| formula | symmetry | functional | remark | result |
|---|---|---|---|---|
| Pm-3m TbMg(110) on Fm-3m CdF2(110) | - | r2SCAN+rVV10 with HSE06 band edges | this method failed a lab check: a barrier's change between two metals on one substrate; 4f levels left out | n-type barrier height -0.0734 eV; p-type barrier height 5.30 eV |
| Re7ZnAl2 | P4/mmm | a learned potential, on a structure that the potential relaxed and DFT didn't | - | V_MLIP (MLIP-relaxed geometry, not DFT-relaxed) 14.25 Å³ per atom; ΔEf with both energy and relaxation from an ML potential instead of DFT -0.063 eV/atom; machine-learned force field energy above the hull of competing phases (MLFF-optimised geometry, not optimised by DFT) 96 meV/atom |